Simulation summary

With DFT (r2SCAN), we obtain for Al3GaS4Te2 (Cm) an E_form of -0.9 eV/atom. With revM11, we obtain for rutile GeO₂ (+0.8% axial strain in the [110] direction) a theoretical Eg (direct) of 9.619 eV. When unstrained GeO2 (rutile, P42/mnm) is measured, the band gap is 4.68 eV. With PET-OMat-S (machine-learned potential), we obtain for ScTiRe4 (F-43m) an isotropic aggregate VP of 4.619 km/s, a polycrystalline shear wave velocity of 1.792 km/s and an elastic-constant Debye temperature TD of 235.6 K. With PET-MAD-S 1.6 (machine-learned potential), we obtain for Rb₂AuF (Cmcm) an E_form of -1.5 eV/atom. With PET-MAD-S 1.6 (machine-learned potential), we obtain for 4H-Ge ((11-20) in-plane biaxial strain of +3.6%, no out-of-plane cell relaxation) a wavenumber of the lowest-lying optical phonon at the Brillouin zone centre (negative if imaginary) of 49.38 cm^-1. Calculations on La₃RuZn₂ (P4/mmm) with DFT (r2SCAN) yield a unit cell dimension a of 3.634 Å, a lattice parameter c of 11.45 Å, a density ρ of 7.125 g/cm³ and a mean nearest-neighbour distance of 3.145 Å. With DFT (r2SCAN), we obtain for RbKAuAs (P2₁/m) (under biaxial strain of -0.75% in the (010) plane) a unit cell dimension a of 6.185 Å, a unit-cell edge length b of 6.423 Å, a lattice parameter c of 6.516 Å, a density ρ of 5.308 g/cm³, a mean nearest-neighbour distance of 2.960 Å and a minimum distance from Rb to its nearest neighbors of 3.472 Å. With DFT (PBEsol), we obtain for Sc₃GeSe₂ (Immm) (+3% axial strain in the [100] direction) a mean atomic volume of 20 A^3/atom. With DFT (r2SCAN), we obtain for La3ZnIn2 (P4/mmm) a mean atomic volume of 29 A^3/atom. With HSEsol, we obtain for RhCo₂Sn (P4/mmm) (remark: without LO-TO splitting) a highest Γ-point phonon frequency of 242 cm^-1. With DFT (PBEsol), we obtain for NaGaGe (P6₃/mmc) a second-order elastic constant C33 of 30.35 GPa, a second-order elastic constant C44 of 10.23 GPa, a νH of 0.218, an isotropic aggregate VP of 4.086 km/s, a polycrystalline shear wave velocity of 2.454 km/s and an elastic-constant Debye temperature TD of 283.4 K. Calculations on Li₂SrSe₂ (P-3m1) with DFT (PBEsol) yield a mean electronic dielectric constant ε∞ of 4.925, a direction-averaged n(0) of 2.219 and a birefringence n∥ − n⊥ relative to the optic axis of -0.005. Calculations on CaScTaIr₂ (I-4m2) with DFT (PBEsol) yield a DOS within ~0.2 eV of EF of 0.699 states/eV per atom, a shear modulus (VRH average) of 36.07 GPa, a VRH-averaged elastic modulus E of 99.37 GPa, a second-order elastic constant C11 of 163.7 GPa, a second-order elastic constant C12 of 120.3 GPa and a second-order elastic constant C13 of 110.3 GPa. With DFT (PBEsol), we obtain for chalcopyrite-type CuPN₂ (under biaxial strain of -2.4% in the (110) plane) an E_strained − E_unstrained of 15.33 meV atom⁻¹ and an avg. in-plane stress (+ = tension) of -11.00 GPa. With DFT (PBEsol), we obtain for Sr₂Si₃Ge (Pmm2) a ρ(300 K) of 41 μΩ cm. With hybrid DFT (HSE06), we obtain for RbVI₃ (P6₃/mmc) (keeping the CsVI₃ lattice) a magnetic moment per atom of 0.6 Bohr magnetons per atom.